First-principles data

## ZrHf3O in R-3m, point defect Sn_{Zr}, 1 in 7
PBEsol results
substitution energy E_sub: -0.07 eV

## rhombohedral Bi in R-3m, Ge substituting for Bi, 1 in 32
AM05 results
remark: doubtful
density of states within about 0.4 eV of the Fermi energy: 0.260 states/eV per atom

## Zn2SeTe in Pmm2, P substituting for Se (site 2 of 2), 1 in 6
PBEsol results
substitution energy E_sub: 1.56 eV

## GaInZn in C2/m
MVS results
density of states within about 0.2 eV of the Fermi energy: 0.310 states/eV per atom

## Zr2PdSb3 in P-4m2, neutral Zr-on-Sb antisite (5-fold site), 24-atom cell
r2SCAN results
density of states within about 0.4 eV of the Fermi energy: 0.572 states/eV per atom

## Ti3Zr5N8 in Cmm2, point defect Mo_{Zr} (site 1 of 4), 1 in 10
PBEsol results
density of states within about 0.4 eV of the Fermi energy: 0.368 states/eV per atom

## (100)-oriented Pb2Lu surface in I4/mmm, 7.7 Å film
PBEsol results
density of states within about 0.2 eV of the Fermi energy: 1.152 states/eV per atom

## Mg6VZnO8 in P4/mmm
r2SCAN results
unit-cell parameter a: 4.238 Å
c lattice constant: 8.446 Å

## Ti2Ge in P-62m
HSE06 results
density of states within about 0.2 eV of the Fermi energy: 0.435 states/eV per atom

## CuAsSe in Pnma, (100) surface, 5.8 Å film
HSE06 results
remark: doubtful
E_vac − E_CBM: 4.54 eV

## ZrSc2Ba3O9 in P-3m1, neutral point defect V_{O} (next to 2 Sc), 30-atom cell
r2SCAN results
density of states within about 0.4 eV of the Fermi energy: 0.586 states/eV per atom

## Pb5SSe3Te in Cm, neutral point defect Pb_{Se} (site 3 of 3), 30-atom cell
TM results
remark: doubtful: the moment doesn't fit the electron count, so bands are partly filled on this k-mesh
total magnetic moment per cell: 1.757 Bohr magnetons
largest atomic spin magnetic moment: 0.319 Bohr magnetons

## CuCs4Br3 in Cmmm
PET-MAD-S 1.6 (machine-learned potential) results
bulk modulus B: 10 GPa

## NiTi3S6 in R-3
BEEF-vdW results
density of states within about 0.4 eV of the Fermi energy: 0.483 states/eV per atom

## (110)-oriented NbRhO4 surface in I41md, 11.9 Å film
HSE06 results
E_vac − E_CBM: 5.38 eV

## Ga6Cu6Y in C2/m, point defect Si_{Ga} (site 3 of 3), 1 in 12
HSE06 results
substitution energy E_sub: 0.42 eV

## NbSrNO2 in I4cm
HSE06 results
unit-cell parameter a: 5.562 Å
c lattice constant: 8.624 Å
D_calc: 5.639 g cm⁻³
average nearest-neighbour interatomic distance: 2.039 Å
mean Nb–neighbor distance (5 nearest neighbors): 1.976 Å

## barium molybdate(VI) in P21/m, (001) surface, 22.4 Å film
HISS+SOC results
computed band gap E_g: 6.42 eV
observed: bulk BaMoO4 (scheelite, I41/a): optical gap = 4.47 eV (powder, ball-milled 30 min at 850 rpm, crystallite size 27 nm, UV-Vis absorption)

## Zn4RhIrCa2 in Amm2
optB88-vdW results
density of states within about 0.4 eV of the Fermi energy: 0.437 states/eV per atom

## RuTi2Sr3O9 in Cmmm, substitutional vanadium on the titanium site, 1 in 4
HSE06 results
remark: doubtful
total magnetic moment per cell: 3 Bohr magnetons
largest atomic spin magnetic moment: 1.451 Bohr magnetons

## NbCu2 in I4/mmm
PBEsol results
density of states within about 0.2 eV of the Fermi energy: 0.710 states/eV per atom
average electron speed at the Fermi level: 5.691 10⁵ m/s

## Ni4TaP2 in P42/mnm, neutral point defect V_{P}, 28-atom cell, from the pure elements
HSE06 results
remark: doubtful: it includes the strain energy of another functional's geometry
formation enthalpy: 3.96 eV

## Ti2LaSrO6 in Pmn21, neutral point defect Sr_{La}, 40-atom cell
r2SCAN results
maximum displacement of a host atom from its unrelaxed position: 0.120 Å

## TiGa2 in I41/amd, (001) surface, 18.1 Å film
PET-MAD-S 1.6 (machine-learned potential) results
surface energy σ: 1.57 J/m²